Simulation summary

We ran r2SCAN+D3(BJ)-ATM+SOC on Ce2CuPtIn (space group Pmc21) (remark: doubtful: it includes the strain energy of another functional's geometry) and found that its energy of mixing from Ce2Pt2In and Ce2Cu2In in the P4/mbm structure is -23.45 meV/atom.